{"compound": "Ba2Sc2Cu2Te3Se3", "space_group": "Cm", "method": "r2SCAN", "hole effective mass mh* harmonically averaged over directions [m₀]": 0.368, "mixing enthalpy with respect to Cmcm BaScCuTe3 and Cmcm BaScCuSe3 [meV atom⁻¹]": 24.89}
{"compound": "ordered Ga0.2Al0.8P0.8As0.2(100)", "space_group": "No. 44", "system": "d_slab = 3.9 Å", "method": "HSE06", "electron affinity (EA) [eV]": 3.5}
{"compound": "AlS3Si", "space_group": "No. 162", "method": "r2SCAN+D4", "me* [m₀]": 0.44}
{"compound": "V5Pt4Pd", "space_group": "P4/mmm", "method": "MACE-MPA-0 (machine-learned potential)", "enthalpy of formation [eV atom⁻¹]": -0.5}
{"compound": "ordered Cu2Zn0.5Cd0.5AlTe4", "space_group": "No. 38", "method": "r2SCAN-L", "remark": "doubtful: it includes the strain energy of another functional's geometry", "enthalpy of formation [eV atom⁻¹]": -0.3}
{"compound": "FeSi-type GeRu", "system": "Ir-for-Ru substitution, sublattice concentration 1/16", "method": "r2SCAN+D3(BJ)", "substitutional energy [eV]": 0.3}
{"compound": "Mg3CdZn4O8", "space_group": "C2", "system": "In substituting for Zn (site 1 of 3), 1 in 8", "method": "revTPSS", "calculated widest DOS gap near the Fermi level EF [eV]": 1.301, "calculated gap between the highest occupied and lowest unoccupied levels [eV]": 0.000}
{"compound": "Mg2ZnO3", "space_group": "Ama2", "system": "neutral O vacancy (site 1 of 3), 24-atom cell", "method": "HSE06", "calculated widest DOS gap near the Fermi level EF [eV]": 3.255, "calculated gap between the highest occupied and lowest unoccupied levels [eV]": 3.255}
{"compound": "Co9TiVW", "space_group": "No. 160", "method": "r2SCAN", "calculated bandgap energy [eV]": 0.0}
{"compound": "N3Sr2V", "space_group": "No. 15", "method": "HSE06", "calculated smallest valence-to-conduction band gap at the same k-point [eV]": 2.564}
{"compound": "In2GaAlSe6", "space_group": "C2/c", "method": "PBEsol", "K0 [GPa]": 28}
{"compound": "Ag2AuBiCa4", "space_group": "No. 166", "method": "PBEsol", "elastic Debye temperature θD [K]": 198.3}
{"compound": "KO2Tl(11-20)", "space_group": "No. 166", "system": "d_slab = 8.6 Å", "method": "mBEEF", "electron affinity (EA) [eV]": 3.2}
{"compound": "BaF6GaNa", "space_group": "No. 149", "system": "Ag-for-Na substitution, sublattice concentration 1/6", "method": "HSE06", "unit-cell parameter a [Å]": 5.633, "c-axis lattice parameter [Å]": 5.366, "avg. dopant–NN distance (6 neighbors) [Å]": 2.421, "ΔV/V (per-atom volumes) [%]": 1.068}
{"compound": "Br6Li2Th", "space_group": "No. 162", "system": "two-dimensional crystal, 1 monolayer", "method": "r2SCAN+D3(BJ)", "electron affinity (EA) [eV]": 3.3}
{"compound": "Al4Ca2CuPd(010)", "space_group": "No. 38", "system": "d_slab = 4.2 Å", "method": "vdW-DF2", "remark": "doubtful", "DOS near EF (about ±0.2 eV) [states/eV per atom]": 0.713}
{"compound": "Mg9Zr3Zn2Cu22", "space_group": "Cm", "system": "close pair", "method": "SG4", "DOS near EF (about ±0.4 eV) [states/eV per atom]": 0.412}
{"compound": "C3GeSi3Sn", "space_group": "No. 38", "method": "PBEsol", "DOS near EF (about ±0.2 eV) [states/eV per atom]": 0.106, "G_VRH [GPa]": 83.58, "polycrystalline Young's modulus (Hill) [GPa]": 209.7, "polycrystalline Poisson's ratio ν (Hill average)": 0.254, "empirically predicted hardness HV [GPa]": 12.62, "longitudinal acoustic velocity (polycrystalline average) [km/s]": 7.387}
{"compound": "Al6Ni(11-20)", "space_group": "No. 148", "system": "d_slab = 11.0 Å", "method": "HSE06", "work function [eV]": 4.0}
{"compound": "Ir3PtRh3", "space_group": "No. 148", "method": "r2SCAN+SOC", "remark": "doubtful: it includes the strain energy of another functional's geometry", "enthalpy of formation [eV atom⁻¹]": 0.0}
{"compound": "C4Nb4TiW", "space_group": "No. 2", "system": "Sc-for-Ti substitution, sublattice concentration 1/4", "method": "PBEsol", "DOS near EF (about ±0.4 eV) [states/eV per atom]": 0.394}
{"compound": "Ni3Si4(10-11)", "space_group": "No. 166", "system": "d_slab = 9.3 Å", "method": "r2SCAN+rVV10", "remark": "doubtful: it includes the strain energy of another functional's geometry", "surface energy σ [J m-2]": 1.8}
{"compound": "CuCo2As2O8", "space_group": "P-1", "method": "CHGNet 0.3.0 (machine-learned potential)", "lowest zone-centre optic mode frequency (negative when imaginary) [cm^-1]": 79.79}
{"compound": "FePt5Ni6", "space_group": "Immm", "method": "r2SCAN", "volume [Å3/atom]": 13}
{"compound": "MoSi2-type PdTi2", "system": "Cd-for-Ti substitution, sublattice concentration 1/18", "method": "N12", "DOS near EF (about ±0.4 eV) [states/eV per atom]": 0.953}
{"compound": "Ti2Ni2GeSi", "space_group": "Pmc21", "method": "MACE-MPA-0 (machine-learned potential)", "remark": "without LO-TO splitting", "highest-frequency Γ mode without LO–TO splitting [cm^-1]": 378}
{"compound": "Ca4NSn2", "space_group": "No. 141", "system": "P-for-N substitution, sublattice concentration 1/4", "method": "LDA", "substitutional energy [eV]": 1.5}
{"compound": "CHf2N2Nb2(100)", "space_group": "No. 44", "system": "d_slab = 11.0 Å", "method": "PET-OMat-S (machine-learned potential)", "surface energy σ [J m-2]": 1.7}
{"compound": "B4CrTa", "space_group": "No. 191", "system": "Co-for-Cr substitution, sublattice concentration 1/4", "method": "PBEsol", "unit-cell parameter a [Å]": 3.050, "c-axis lattice parameter [Å]": 6.152, "avg. dopant–NN distance (12 neighbors) [Å]": 2.272, "ΔV/V (per-atom volumes) [%]": -0.138}
{"compound": "PScTi", "space_group": "No. 129", "method": "PBEsol+DMFT", "maximum long-time d-shell magnetic moment in the paramagnetic phase [μ_B]": 0.214, "max. instantaneous d moment [μ_B]": 1.650, "quasiparticle mass enhancement": 1.134}
{"compound": "Au3NbTe4", "space_group": "P-43m", "system": "Se substituting for Te, 1 in 16", "method": "r2SCAN+rVV10+SOC", "remark": "doubtful: it includes the strain energy of another functional's geometry", "substitutional energy [eV]": -0.2}
{"compound": "ordered Sr0.5Ca0.5Pt4B", "space_group": "No. 191", "system": "C-for-B substitution, 25% C substitution", "method": "r2SCAN+SOC", "DOS near EF (about ±0.4 eV) [states/eV per atom]": 0.469}